Calculated properties

- amorphous In-Ga-O with In:Ga = 3:1, O atom (bonded to 2 In and 1 Ga; 3.38 Å from the defect) at interstitial H (charge -1; as H on metal; nearest metals In at 1.7 Å, Ga at 2.3 Å, In at 3.0 Å, Ga at 3.2 Å and Ga at 3.2 Å): LAK on r2SCAN geometries (remark: such values missed their lab check; a learned potential made the glass; the structure isn't a minimum in HSE06; usually not the lowest form at this charge; includes a lasting rearrangement of the glass) C_Q (e²qQ/h) of ¹⁷O 5.33 MHz
- one Cr atom on free-standing pristine monolayer 1T-PtSe2: RPBE on r2SCAN+rVV10 geometries (remark: the same calculation in r2SCAN+rVV10 missed its lab check; may not be converged) transition-state energy for penetration relative to the free atom -0.90 eV
- clean TiN(100) surface, C atom (in C8H10O2Ru; bonded to 2 H, C and Ru; one of 2 alike) of the adsorbed product of the step Ru(dmbd)(CO)3 → Ru(dmbd)(CO)2* + CO* (dmbd = 2,3-dimethylbutadiene), at a coverage of 0.86/nm²: PBEsol ΔSCF on r2SCAN+rVV10 geometries (remark: its lab check passed, but had no case like this; the product may have lower forms; the hole is probably overscreened in this small cell; a charge-transfer final state, so the main line may lie higher) C 1s core-level binding energy (CLBE, Fermi-level reference, aligned to one measured peak) 284.00 eV
- AlI₄/Al₃Sc(111) with mixed Al/Sc termination: RPBE//rev-vdW-DF2 (remark: the same calculation in rev-vdW-DF2 missed its lab check; some starts fell apart, so it may be short-lived) reaction energy of formation from solid aluminum, gaseous HI and gaseous H₂ -4.62 eV
- amorphous In-Ga oxide (In:Ga = 1:5), O atom (bonded to 2 In and 1 Ga; 3.50 Å from the defect) at an O vacancy (charge 0; the missing O was bonded to 1 In and 3 Ga; nearest metals Ga at 1.3 Å, In at 2.2 Å, Ga at 2.4 Å, Ga at 3.0 Å and In at 3.5 Å): LAK on r2SCAN geometries (remark: such values missed their lab check; a learned potential made the glass) C_Q (e²qQ/h) of ¹⁷O 4.09 MHz
- Ta(NMe2)5 adsorbed on amorphous SiO2 with 4.1 OH per nm², coverage 0.69 per nm², reacted: TaC10H31N5 (with H from the surface, on O): r2SCAN+rVV10 (remark: this method missed its lab check; one small patch, and a learned potential made the glass; the surface is metastable, as it has a lower form; other products may be lower) reactive adsorption energy relative to the gas-phase molecule (negative = exothermic) -2.18 eV
- Be-substituted wurtzite ZnO (25% cation-site substitution), zero external stress, random alloy modelled by one Zn₃₆Be₁₂O₄₈ SQS: r2SCAN+rVV10 effective CN of Zn 4.0, mean bond length around Zn 1.958 Å, effective CN of Be 3.9, mean bond length around Be 1.686 Å, effective CN of O 3.4, mean bond length around O 1.843 Å
- Mo(cyclo[CCHCHCHCH]) adsorbed on Si-terminated tetragonal MoSi2(112): RPBE//rev-vdW-DF2 (remark: the same calculation in rev-vdW-DF2 missed its lab check) reaction energy of formation from solid molybdenum, gaseous CH₄ and gaseous H₂ 5.21 eV
- amorphous InGaZnO₄ surface with OH at an areal density of 6.9 nm⁻², surface Ga atom (bonded to 4 O, and to Cl of the adsorbate; 2.0 Å below the adsorbate-free surface's top heavy atom) beside reacted TaCl5 (split into Cl4Ta (on In and O) and Cl (on Ga)), at a coverage of 0.86/nm²: r2SCAN on r2SCAN+rVV10 geometries (remark: one small patch, and a learned potential made the glass; the surface is metastable, as it has a lower form; other products may be lower) ground-state Bader charge of Ga 1.88 e, final-state Bader charge of Ga, including the core-hole charge 2.25 e
- Hf₃Al₂ (P4₂/mnm): rev-vdW-DF2 volume per atom 19.5 Å^3/atom
- reaction [Zn(H₂O)₆]²⁺ + C₇H₆N₂ ⇌ [Zn(C₇H₆N₂)(H₂O)₅]²⁺ + H₂O in aqueous solution, ligand, in any protonation state: benzimidazole: PBE0-D3(BJ)/SMD//B3LYP-D4 with no outer waters (remark: the same calculation in ωB97M-V/SMD missed its lab check; the method's mean absolute error on like measurements is 8.8 log units) log10 of the stability constant at 25 °C 2.7
- amorphous 2:1:2 indium-gallium-zinc oxide, O atom (bonded to 1 In and 3 Zn; 3.98 Å from the defect) at interstitial H (charge -1; as H on metal; nearest metals Zn at 1.6 Å, In at 2.1 Å, Zn at 2.5 Å, Ga at 2.5 Å and Zn at 3.2 Å): r²SCAN (remark: such values missed their lab check; a learned potential made the glass; usually not the lowest form at this charge; includes a lasting rearrangement of the glass) C_Q (e²qQ/h) of ¹⁷O 1.94 MHz, quadrupolar asymmetry parameter η_Q 0.38
- As2Se3 (C2/m), O on Se's site, on the 4i site with 3 As neighbours at a mean 2.64 Å: r2SCAN+rVV10 oxygen Bader net charge at a total defect charge of 0 -1.12 e, oxygen Bader net charge at a total defect charge of -2 -1.13 e
- Pca2₁ ZrO₂ with 3.12% Ba on cation sites, compensated by vacancies on 1.56% of O sites, single-domain (001) epitaxial film at 0% in-plane biaxial strain, single Zr₃₁BaO₆₃ SQS, 1 ∥ long axis, 3 ∥ polarization defined relative to the fluorite phase: GGA-PBEsol (remark: not checked against measurements) stress-form piezoelectric constant (e33) -1.52 C/m2, stress-form piezoelectric constant (e31) -1.52 C/m2, stress-form piezoelectric constant (e32) -1.94 C/m2, stress-form piezoelectric constant (e15) -0.26 C/m2, stress-form piezoelectric constant (e24) 0.69 C/m2
- dissociation of adsorbed SiHCl₃ into adsorbed SiCl₃ and H on Ni/Si-terminated NiSi(111) at a preadsorbed Si coverage of 2.6 nm⁻², periodic surface cell of 1.16 square nanometres: r2SCAN+rVV10//rev-vdW-DF2 (remark: the same calculation in rev-vdW-DF2 missed its lab check on clean surfaces' barriers) barrier height from the adsorbed reactant to the transition state 0.47 eV, transition-state energy relative to the gas-phase reactant 0.06 eV, transition-state energy relative to that on the clean surface, both referenced to the gas phase 0.20 eV
- 3C-silicon carbide, B_Si, q = -1, defect density 1×10²⁰ cm⁻³, without phonon-carrier scattering: HSE06 (partly with r2SCAN force constants) + T-matrix and Boltzmann transport (remark: the same calculation in r2SCAN missed its lab check on dopants that give free carriers; the defect's scattering is probably a little low) lattice thermal conductivity reduction at room temperature 19 %, excess thermal resistivity at room temperature 0.44 m K/kW
- the gas-phase ion-pair formation e⁻ + AsH2(SiH3) → AsH2⁻ + SiH3⁺ + e⁻: ωB97M-V//ωB97X-D3(BJ) (remark: not checked against measurements) thermochemical threshold E_th(0 K) 9.55 eV
- pristine TiN(100) against an amorphous SiO₂ surface carrying 4.1 OH groups per nm², initial uptake of RuO4 after the inhibitor 1,3-dimethylimidazol-2-ylidene (100 Pa; a full layer wherever it stays), partial pressure of the precursor: 10 Pa: transition-state theory on r2SCAN+rVV10 (no better than guessing on published processes) (remark: this method missed its lab check on sticking probabilities; first steps on ideal surfaces, not a film's selectivity; one patch of a glass that a learned potential made; the limits are for a further step that takes 1 s or no time; the slab has a lower form; this approach missed its lab check on selectivity; uptake on SiO2 may be too high; uptake on TiN(100) is rough) lower-bound log₁₀ uptake-rate ratio, TiN(100)/SiO₂, at 350 °C 9.1, log10(r_TiN(100)/r_SiO₂) upper bound (350 °C) 21.1
- one more CH₃ adsorbate on a Mo(110) slab preloaded with 5.3 CH₃ per nm², periodic surface cell of 1.12 square nanometres: rev-vdW-DF2 (remark: this method missed its lab check on clean surfaces) binding energy to the surface (negative if bound) -1.93 eV, change in adsorption energy relative to the clean surface (positive = weaker binding) 0.75 eV
- clean CuO(111) surface, reaction Cu(acac)* + Hacac(g) → Cu(acac)2* + H* (on O) at a top Cu atom (originally bonded to 3 O), in-plane supercell area: 1.39 nm2: RPBE//r2SCAN+rVV10 (remark: not checked against measurements; a state may be metastable; crowded by its periodic images; its electronic state is in doubt; r2SCAN+rVV10 distorts this crystal's cell) reaction energy of ligand uptake 0.60 eV
- normal In-O bond near the interface of a-Al₂O₃ on a-In₃GaZn₂O₈, 1.7 Å into the amorphous In3GaZn2O8 from interface 1, total charge 0, reaction: In-O + H2 → In-H + H-O: r²SCAN (remark: one path at one site in one model; may include a change elsewhere in the stack; not checked against measurements) forward energy barrier 0.51 eV
- the reaction CFCO* → CF* + CO* on Ru(0001): harmonic transition-state theory on optB88-vdW//rev-vdW-DF2 (remark: the same calculation in rev-vdW-DF2 missed its lab check on barriers) base-10 logarithm of the forward reaction rate constant in s⁻¹ at 200 °C 10.8, base-10 logarithm of the forward reaction rate constant in s⁻¹ at 300 °C 11.3, base-10 logarithm of the forward reaction rate constant in s⁻¹ at 400 °C 11.6, log10(k_rev/s⁻¹) at 300 °C, per site at unit coverages -1.8
- thermal ALD of NbSi2 on Si-terminated NbSi2(10-12) from NbCp(CO)4, then SiHCl3, then H2, doses: 10 Pa for 2 s then 100 Pa for 10 s then 100 Pa for 10 s, with 5 s purges: a mean-field microkinetic model on RPBE//rev-vdW-DF2 (worse than guessing on published processes) (remark: this model missed its lab check; the model has no sink for the precursor's carbon, so any that stays limits growth; saturation is unsure, as dense layers rebuild the surface; no growth of NbSi2; that may be false, as this functional puts deposition too far uphill; not yet steady) net Nb deposition per ALD cycle at 300 °C 0.00 atoms/nm², net Si deposition per ALD cycle at 300 °C 0.0065 atoms/nm², net Nb deposition per ALD cycle at 400 °C 0.00 atoms/nm², net Si deposition per ALD cycle at 400 °C 0.00 atoms/nm²
- copper (Cu) (Fm3̄m), stretched along [100], otherwise unconstrained: r²SCAN (remark: past the first instability in r2SCAN) lowest vibrational frequency of a small supercell strained 10% in tension (rigid translations removed, imaginary shown as negative) 2.18 THz, lowest vibrational frequency of a small supercell strained 15% in tension (rigid translations removed, imaginary shown as negative) 1.21 THz, lowest vibrational frequency of a small supercell strained 22.5% in tension (rigid translations removed, imaginary shown as negative) -1.49 THz, lowest vibrational frequency of a small supercell strained 30% in tension (rigid translations removed, imaginary shown as negative) -2.19 THz